Computed values

Q: What does DFT (PBEsol) give for a (1 1 0)-oriented AuAg₈ surface (No. 139) (12.2 Å thick)?
A: The γ_surf is 1.2 J m⁻².

Task: estimate the mBEEF result for a (0 1 0)-oriented AgGa₄Al₃ surface (No. 12) (5.8 Å thick) (remark: doubtful: the cells may differ in a second way, such as a distortion that only some of them made, so their differences needn't come from the stated change).
Answer: work function 4.4 eV

Task: estimate the DFT (PBEsol) result for a (101̄0)-oriented MgZn2-type CaCd₂ surface (15.4 Å thick).
Answer: work function 3.2 eV

Q: What does PET-OMat-S (machine-learned potential) give for TiTa5Ni2 (P-4m2)?
A: The Voigt–Reuss–Hill shear modulus is 77.96 GPa, the polycrystalline Young's modulus (Hill) is 204.2 GPa, the c11 is 336.6 GPa, the c12 is 101.5 GPa, the c13 is 101.9 GPa and the c33 is 323.5 GPa.

Q: What does r2SCAN meta-GGA give for a neutral missing Fe atom (v_Fe) (site 3 of 3) in Fe₇Ga (No. 139) (32-atom simulation cell, Ga-rich chemical potentials)?
A: The formation energy E_f is 1.7 eV.

Q: What does r2SCAN+SOC give for a (1 0 0)-oriented TiIn surface (No. 51) (9.7 Å thick)?
A: The near-Fermi-level density of states (DOS, window half-width ≈ 0.2 eV) is 1.292 states/eV per atom.

Task: estimate the vdW-DF2 result for a Cd dopant on a Mg site (Cd_Mg) (13-fold site) in anticotunnite Mg₂Si (1 out of 32).
Answer: near-Fermi-level density of states (DOS, window half-width ≈ 0.4 eV) 0.226 states/eV per atom

Q: What does PBE0 give for Ca₃MgF₈ (No. 71)?
A: The θD^el is 419.1 K.

Task: estimate the r2SCAN meta-GGA result for Fe₇Co₅Ni₂ (No. 123) (remark: doubtful).
Answer: a-axis length 2.832 angstrom and c lattice constant 19.99 angstrom

Task: estimate the r2SCAN meta-GGA result for a (112̄0)-oriented Li₃AcBi₂ surface (No. 164) (9.5 Å thick).
Answer: γ_surf 0.6 J m⁻²

Q: What does HISS give for a neutral Y-on-La antisite defect (Y_La) in MgLa₂YO (No. 123) (30-site supercell)?
A: The near-Fermi-level density of states (DOS, window half-width ≈ 0.4 eV) is 0.671 states/eV per atom.

Q: What does DFT-LDA give for HfB12 (Fm-3m)?
A: The near-Fermi-level density of states (DOS, window half-width ≈ 0.4 eV) is 0.099 states/eV per atom.

Q: What does r2SCAN meta-GGA give for Ag₃InSn₂ (No. 63)?
A: The a-axis length is 11.14 angstrom, the lattice parameter b is 8.548 angstrom, the c lattice constant is 5.639 angstrom, the mass per unit volume is 8.363 g/cm^3, the average nearest-neighbor distance is 2.853 angstrom and the separation of the closest pair of atoms is 2.819 angstrom.

Task: estimate the DFT-LDA result for a P dopant on a N site (P_N) (site 1 of 3) in W₂Mo₃N₅ (No. 187) (6.67% P-doped).
Answer: near-Fermi-level density of states (DOS, window half-width ≈ 0.4 eV) 0.491 states/eV per atom

Q: What does DFT (PBEsol) give for a Si dopant on an As site (Si_As) in a sheet of InAsS₃ (1 out of 4) (remark: doubtful)?
A: The net μ_spin per cell is 0.333 μB and the largest local spin magnetic moment μ_spin is 0.050 μB.

Q: What does DFT (PBEsol) give for the (11-20) surface of YInSe3 (R3c) (14.1 Å film)?
A: The E_vac − E_VBM is 5.8 eV.

Q: What does HSE06 hybrid DFT give for the (001) surface of Pd2Al (Pnma) (11.7 Å film) (remark: doubtful: it includes the strain energy of another functional's geometry)?
A: The γ_surf is 1.7 J m⁻².

Task: estimate the N12 result for a Ni dopant on a Zn site (Ni_Zn) in La₃Pt₄Zn₄ (No. 12) (1 out of 12).
Answer: near-Fermi-level density of states (DOS, window half-width ≈ 0.4 eV) 0.545 states/eV per atom

Task: estimate the MVS result for an In dopant on a Cu site (In_Cu) in Pt₂CuAl (No. 123) (1 out of 8).
Answer: near-Fermi-level density of states (DOS, window half-width ≈ 0.4 eV) 0.215 states/eV per atom

Task: estimate the DFT (PBEsol) result for the (10-10) surface of Ta2RuN3 (P-62m) (13.3 Å film).
Answer: γ_surf 3.3 J m⁻²

Task: estimate the r2SCAN meta-GGA result for the (11-20) surface of Ni2Ag2In5Bi (P3m1) (4.5 Å film).
Answer: calculated Eg 0.0 eV

Task: estimate the DFT (PBEsol) result for a free-standing 2D crystal of Nb₃WTe₈ (remark: doubtful: the cell and its end members may not have kept one structure).
Answer: mixing enthalpy ΔH_mix with respect to WTe₂ and NbTe₂ in the same 2D structure 4.325 meV atom⁻¹

Task: estimate the HSE06 hybrid DFT result for a (1 1 0)-oriented Cs₂ThH₂S₄ surface (No. 2) (13.1 Å thick).
Answer: calculated Eg (direct) 3.608 eV

Q: What does BLYP give for a (0 0 1)-oriented Sc₂Pd₃Au₄ surface (No. 12) (8.0 Å thick)?
A: The work function is 4.3 eV.

Q: What does DFT (PBEsol) give for a (0 0 1)-oriented Pd₈CuSi₂ surface (No. 71) (11.4 Å thick)?
A: The γ_surf is 1.8 J m⁻².

Task: estimate the r2SCAN+SOC result for a (1 0 1)-oriented LuPb₂ surface (No. 139) (10.9 Å thick).
Answer: work function 3.8 eV

Q: What does DFT-LDA give for a (1 0 0)-oriented Ti₄Nb₄Zn surface (No. 139) (18.7 Å thick)?
A: The work function is 3.1 eV.

Q: What does r2SCAN+rVV10 give for Al substituting for Co in V2CoGa (P4/mmm) (1 in 8)?
A: The near-Fermi-level density of states (DOS, window half-width ≈ 0.4 eV) is 0.721 states/eV per atom, the spin polarisation in the vicinity of the Fermi level is 8.56 %, the net μ_spin per cell is 13.04 μB and the largest local spin magnetic moment μ_spin is 1.617 μB.

Task: estimate the HSE06 hybrid DFT result for a (112̄0)-oriented AgAlSe₂ surface (No. 156) (5.6 Å thick).
Answer: E_vac − E_VBM 6.2 eV

Q: What does DFT (PBEsol) give for a neutral Te vacancy (3-fold site) in a sheet of Te2Se (48-atom cell) (remark: doubtful)?
A: The CBM depth below vacuum is 4.8 eV.

Q: What does r2SCAN meta-GGA give for Sc4CSe3 (I4/mmm)?
A: The near-Fermi-level density of states (DOS, window half-width ≈ 0.4 eV) is 0.412 states/eV per atom, the Voigt–Reuss–Hill shear modulus is 61.16 GPa, the polycrystalline Young's modulus (Hill) is 150.0 GPa, the c11 is 223.5 GPa, the c12 is 34.34 GPa and the c13 is 39.31 GPa.

Task: estimate the HSE06 hybrid DFT result for Ta₄NbMo₂C₇ (No. 8).
Answer: near-Fermi-level density of states (DOS, window half-width ≈ 0.4 eV) 0.319 states/eV per atom